DFT results

formula; system; functional; remark; result
Mo(110) (clean surface); "reaction [C4H9S]* + HfCl4 → Cl* + [C4H9S]HfCl3* at a full inhibitor layer of butanethiol (bound by BuSH → C4H9S* + ½ H2; 5.9 per nm²), less one molecule per cell,, supercell area of 1.54 nm²"; r2SCAN+rVV10; "not checked against measurements; the separated products may be too high"; reaction energy from the separated reactants to the separated products 1.24 eV
CCCC(ads) → CCC(ads) + C(ads) on Ru(0001); -; RPBE//rev-vdW-DF2; not checked against measurements; reaction energy relative to isolated adsorbed species, without coadsorbate interactions -0.65 eV
the reaction cyclo[CH(SiH2)CHCHCHCH]* → (Cp)* + SiH2* on Si-terminated Mo3Si(110); -; r2SCAN+rVV10//rev-vdW-DF2; not checked against measurements; reaction energy relative to isolated adsorbed species, without coadsorbate interactions -0.08 eV
reaction W(Cp)* + O* → W(cyclo[CCHCHCHCH])* + OH* on W(110); -; rev-vdW-DF2; this method puts whole depositions too far uphill; reaction energy relative to isolated adsorbed species, without coadsorbate interactions 0.89 eV
bare Cu(111); "reaction [C2H5O]* + HfCp(NMe2)3 → NMe2* + [C2H5O]Hf(C5H5)(NMe2)2 (HfCp(NMe2)3 = (cyclopentadienyl)tris(dimethylamido)hafnium) at a full inhibitor layer of ethanol (bound by EtOH → C2H5O* + ½ H2; 4.7 per nm²), 1.48 nm² cell"; rev-vdW-DF2//r2SCAN+rVV10; not checked against measurements; final-state energy with products adsorbed, relative to reactants at infinite separation 0.15 eV
Si(100)-(2×1) slab fully H-capped at the dimers, one H per dimer atom; etch step (*Si)2(*SiH)SiF + HF(g) + HF(g) → (*Si)2SiF2 + *SiH2 + HF(g) (HF breaking the Si-Si dimer bond, with a second HF as the proton's relay), cell area 1.18 nm²; rev-vdW-DF2//r2SCAN+rVV10; "not checked against measurements; other bonds change too"; energy change from the separated reactants to the products as adsorbed, desorption not included 0.09 eV
HCl* + * → Cl* + H* on Co/Si-terminated CoSi(100), with * a surface site; -; rev-vdW-DF2; not checked against measurements; reaction energy relative to isolated adsorbed species, without coadsorbate interactions -0.93 eV
*CHOH → *COH + *H over Ir(211); -; optB88-vdW//rev-vdW-DF2; not checked against measurements; reaction energy relative to isolated adsorbed species, without coadsorbate interactions -0.49 eV
amorphous SiO2 film surface with an areal OH density of 4.1/nm²; "reaction O-H* + MoCl5 → O-MoCl4* + HCl at a full inhibitor layer of 1,3-diisopropylimidazol-2-ylidene (bound by IiPr + H* → C9H17N2*; 0.7 per nm²), supercell area of 1.45 nm²"; optB88-vdW//r2SCAN+rVV10; "not checked against measurements; one patch of a glass that a learned potential made; the slab has a lower form"; "final-state energy with products adsorbed, relative to reactants at infinite separation -1.42 eV; reaction energy from the separated reactants to the separated products -0.81 eV"
*CoH(PF3) → *CoH + *PF3 on the Si-terminated (111) facet of CoSi2; -; r2SCAN+rVV10//rev-vdW-DF2; this method puts whole depositions too far uphill; reaction energy relative to isolated adsorbed species, without coadsorbate interactions 0.34 eV
dissociation of adsorbed SiH2I2 into adsorbed SiHI2 and H on Ni/Si-terminated NiSi(111) at a preadsorbed Si coverage of 2.6 nm⁻²; A = 1.16 nm²; r2SCAN+rVV10//rev-vdW-DF2; not checked against measurements; reaction energy relative to isolated adsorbed species, without coadsorbate interactions -0.88 eV
the reaction N2H4* → NH2NH* + H* on N/Ti-terminated TiN(100); -; optB88-vdW//rev-vdW-DF2; not checked against measurements; reaction energy relative to isolated adsorbed species, without coadsorbate interactions 0.26 eV